Formula; Case; Theory; Remark; Result
H2S adsorbed on hydroxylated monoclinic HfO2(-111), with 2.3 terminal OH and 2.3 bridging OH per nm²; coverage 0.76 per nm², intact; RPA@PBEsol//r2SCAN+rVV10; not checked against measurements; adsorbate binding energy E_b (more negative = stronger binding) -0.77 eV
aniline adsorbed on amorphous SiO2 with 4.1 F per nm²; associative (non-dissociative) adsorption at 0.69 nm⁻²; r2SCAN+rVV10; "not checked against measurements; one small patch, and a learned potential made the glass; the surface is metastable, as it has a lower form"; adsorbate binding energy E_b (more negative = stronger binding) -0.70 eV
RuF₅ adsorbed on the Ru(0001) surface; -; optB88-vdW//rev-vdW-DF2; the same calculation in rev-vdW-DF2 missed its lab check; "adsorption energy ΔE_ads (exothermic negative) -4.51 eV; E_form (ref. Ru(s), HF(g), H₂(g)) -0.50 eV"
MoCl₅(ads) on bare α-phase Al₂O₃(0001); associative (non-dissociative) adsorption at 0.73 nm⁻²; ωB97M-V//r2SCAN+rVV10; "not checked against measurements; partly dissociated, with a bond stretched by over 18%; at best metastable, as a reacted form is lower in r2SCAN+rVV10; a bond of the surface opens"; adsorbate binding energy E_b (more negative = stronger binding) -3.20 eV